DFT results

Crystal	Symmetry	Case	Theory	Remark	600 K Seebeck coefficient when doped to 1e+18 carriers per cubic centimeter [uV/K]	600 K Seebeck coefficient when doped to 1e+19 carriers per cubic centimeter [uV/K]	600 K Seebeck coefficient when doped to 1e+20 carriers per cubic centimeter [uV/K]	600 K Seebeck coefficient when doped to 1e+21 carriers per cubic centimeter [uV/K]
Ba(ClO3)2·H2O	C2/c, #15	valence-band holes	HSE06 + SOC	The holes are so heavy that they may hop rather than move in bands, which the calculation assumes	822	624	425	226
Ba2NBr	R-3m	electrons	r2SCAN + SOC	The undoped crystal's own electrons and holes change the coefficient by 10 μV/K or more up to 10¹⁸ per cm³ at 900 K, and the second set's often at heavier doping and lower temperature too. Those values hang on the gap, and on giving electrons and holes the same relaxation time. r2SCAN usually makes a gap too narrow. HSE06 gives these bands a gap of 1.90 eV	-623	-425	-233	-80